{"formula": "SnCdCu2O4", "sg": "C2/m, #12", "case": "ε_biax = +0.75% in the (001) plane", "xc": "PBEsol", "volume [Å³/atom]": 14.0}
{"formula": "NiMn2CoFe4", "sg": "R3m, #160", "xc": "MACE-MPA-0 (machine-learned potential)", "single-crystal elastic constant C44 [GPa]": 65.05}
{"formula": "SnSiGeO6", "sg": "P1, #1", "case": "ε_biax = -1.5% in the (001) plane", "xc": "PET-OMat-S (machine-learned potential)", "strain energy [meV atom⁻¹]": 1.183, "average of the two in-plane principal stresses (tension taken as positive) [GPa]": -0.849}
{"formula": "MnPSe3 (manganese selenophosphate)", "sg": "R-3, #148", "case": "[11-20]–[1-100] shear strain: +4.5%", "xc": "rev-vdW-DF2", "remark": "doubtful", "electron effective mass [m_0]": 2.00}
{"formula": "rhombohedral graphite (carbon)", "sg": "R-3m, #166", "case": "ε_biax = +0.75% in the (0001) plane", "xc": "rev-vdW-DF2", "remark": "without LO-TO splitting", "highest optical phonon frequency at Γ [cm^-1]": 1509, "expt.": "unstrained C (diamond, Fd-3m): highest zone-centre phonon = 1332.3 cm⁻¹ (triply degenerate, only first-order mode, Raman)"}
{"formula": "ordered Hf0.25Zr0.75Se2", "sg": "C2/m, #12", "case": "+2.4% strain along the [100] axis, no transverse cell relaxation", "xc": "PBEsol", "strain energy [meV atom⁻¹]": 2.768, "uniaxial normal stress (compression negative) [GPa]": 1.515}
{"formula": "SnZr2CGe2", "sg": "I-4m2", "case": "-3% biaxial strain in the (001) plane", "xc": "r2SCAN", "lattice constant a [angstrom]": 3.906, "unit-cell parameter c [angstrom]": 18.33, "volumetric mass density [g cm⁻³]": 5.445, "nearest-neighbor distance averaged over all atoms [angstrom]": 2.392, "shortest bond length from Ge to its first coordination sphere [angstrom]": 2.601, "distance from Ge to its farthest first-shell neighbor [angstrom]": 2.718}
{"formula": "Al2Nb8C3N3", "sg": "P-3m1, #164", "xc": "MACE-MPA-0 (machine-learned potential)", "Hill-averaged shear modulus GH [GPa]": 95.89, "aggregate Young's modulus Y (VRH) [GPa]": 252.1, "single-crystal elastic constant C11 [GPa]": 337.8, "single-crystal elastic constant C12 [GPa]": 156.4, "single-crystal elastic constant C13 [GPa]": 179.3, "single-crystal elastic constant C33 [GPa]": 335.7}